Computed values

compound & space group & system & method & remark & result \\
\hline
MgV5O12 & C2 & +2% uniaxial strain along [100] & GGA-PBEsol & - & N(E) within ~0.4 eV of E$_F$ 0.372 states/eV per atom; spin polarization near the Fermi level 50.05 %; max. atomic spin moment m$_s$ 1.386 Bohr magnetons; E$_{strain}$ 1.238 meV per atom; uniaxial stress σ (positive in tension) 1.508 GPa \\
CGe$_{14}$Si & P3m1 & - & HSE06 & - & N(E) within ~0.4 eV of E$_F$ 0.040 states/eV per atom \\
NbTa$_4$CrC$_6$ & P2/m & - & LDA & - & N(E) within ~0.4 eV of E$_F$ 0.416 states/eV per atom; spin polarization near the Fermi level 9.29 %; max. atomic spin moment m$_s$ 1.645 Bohr magnetons \\
NbTaTi$_{10}$ & C2/m & - & LDA & - & N(E) within ~0.4 eV of E$_F$ 1.635 states/eV per atom \\
AlHf$_7$C$_2$N$_2$ & Pmm2 & +1.5% biaxial strain in the (001) plane & r2SCAN-L & - & N(E) within ~0.4 eV of E$_F$ 0.484 states/eV per atom \\
Ni$_6$HfGe$_6$ & P6/mmm & +1.5% biaxial strain in the (0001) plane, other dimensions held & GAM & - & N(E) within ~0.4 eV of E$_F$ 0.589 states/eV per atom; E$_{strain}$ 6.137 meV per atom; avg. in-plane stress (+ = tension) 5.212 GPa \\
IrRh5Al8 & P2/m & -1.5% biaxial strain in the (001) plane & GGA-PBEsol & - & N(E) within ~0.4 eV of E$_F$ 0.416 states/eV per atom; E$_{strain}$ 6.299 meV per atom; avg. in-plane stress (+ = tension) -4.606 GPa \\
PtLa$_4$SeS$_2$ & P2/m & - & r2SCAN+SOC & - & N(E) within ~0.4 eV of E$_F$ 0.647 states/eV per atom \\
VZr$_2$HfN$_4$ & C2 & no spin & HSE06 & - & N(E) within ~0.4 eV of E$_F$ 0.273 states/eV per atom; energy relative to the ferromagnetically initialized configuration 1142 meV per V atom \\
Cu$_3$CoTa$_4$Nb$_4$Ti$_4$ & P$\bar{4}$3m & - & HSE06 & doubtful: the cells may be in different spin or electronic states, so their differences needn't come from the stated change & N(E) within ~0.4 eV of E$_F$ 0.710 states/eV per atom; spin polarization near the Fermi level 7.32 % \\
Ni$_2$Ta$_2$GeSi & Pmc2$_1$ & - & r2SCAN+rVV10 & - & N(E) within ~0.4 eV of E$_F$ 0.528 states/eV per atom \\
Ni$_3$Ir$_8$ & C2/m & - & r²SCAN & - & N(E) within ~0.4 eV of E$_F$ 1.151 states/eV per atom \\
Y3Cu4Ge4 & Immm & - & GGA-PBEsol & doubtful: the average over energy may be far from the value at the Fermi level itself, and can even change the other way & N(E) within ~0.4 eV of E$_F$ 0.241 states/eV per atom \\
Ge$_7$SiC$_8$ & R3m & at 1 GPa & r2SCAN+rVV10 & - & N(E) within ~0.4 eV of E$_F$ 0.142 states/eV per atom \\
pyrochlore Ru$_2$Ca$_2$O$_7$ & - & - & GGA-PBEsol & - & N(E) within ~0.4 eV of E$_F$ 0.646 states/eV per atom \\
Al$_8$Fe$_4$Ti & I4/mmm & at 5 GPa & r²SCAN & doubtful & N(E) within ~0.4 eV of E$_F$ 0.437 states/eV per atom; spin polarization near the Fermi level -25.42 %; G$_{Hill}$ 100.4 GPa; polycrystalline Young's modulus (Hill) 246.0 GPa; elastic stiffness c11 328.7 GPa; elastic stiffness c12 57.53 GPa \\